GeSe, two-dimensional structure, two layers, turned 180°, Ge over Ge; rev-vdW-DF2; binding energy per unit area between the two layers 0.251 J/m²